formula, symmetry, system, theory, m_e* [m0]
GeS₂, #122, (100)-plane biaxial strain: -1%, HSE06, 0.71
Ag₂CuPO₄, #1, "ε = +1.6% along [001], all other strain components zero", PBEsol, 1.05